DFT results

In2O3 glass, one He atom
functional: transition-state theory on rev-vdW-DF2 on r2SCAN+rVV10 geometries
remark: not checked against measurements; a learned potential made the glass; uncertain by an order of magnitude or more; a real film may be far more permeable; in some cells a lower path may be missing
base-10 logarithm of the dilute-gas permeability P in mol/(m s Pa) at 25 °C, median across 5 cells: -46.9
base-10 logarithm of the dilute-gas permeability P in mol/(m s Pa) at 200 °C, median across 5 cells: -34.6
base-10 logarithm of the dilute-gas permeability P in mol/(m s Pa) at 400 °C, median across 5 cells: -28.4